DFT results

We ran LDA on r²SCAN+rVV10 geometries on a free-standing (10-10) film of 6 cation layers cut from wurtzite (P63mc) ZnO (2×1 cell, bare, doped with 1 Ga for Zn and 1 N for O per 34 Å² cell, dopants in the outermost cation layer) (remark: the same calculation in r2SCAN+rVV10 missed its lab check) and found that its Ga dopant segregation energy referenced to the mid-film position, negative for favorable segregation is -0.747 eV per Ga.
When a vacuum-separated Hf<sub>0.5</sub>Zr<sub>0.5</sub>O<sub>2</sub> (001) slab containing 6 cation layers and constructed from the monoclinic structure (space group P21/c) (2×1 lateral cell, Hf and Zr alternating plane by plane, bare surfaces, 2 Ga on Hf sites and 1 O vacancy per 53 Å² cell, dopants at the outermost cation layer, face with the lower vacuum level before doping) is calculated with r²SCAN on r²SCAN+rVV10 geometries (remark: the same calculation in r2SCAN+rVV10 missed its lab check; the doped film is only metastable with the dopants in the middle), the Ga dopant segregation energy referenced to the mid-film position, negative for favorable segregation is -0.980 eV per Ga.
We ran r²SCAN+rVV10 on a vacuum-separated ZrO<sub>2</sub> (001) slab containing 6 cation layers and constructed from the monoclinic structure (space group P21/c) (2×1 in-plane supercell, bare slab, 2 Ga replacing Zr plus 1 O vacancy in a 54 Å² cell, dopants in the topmost cation layer) (remark: this method missed its lab check; the doped film is only metastable with the dopants in the middle) and found that its Ga dopant segregation energy referenced to the mid-film position, negative for favorable segregation is -0.954 eV per Ga.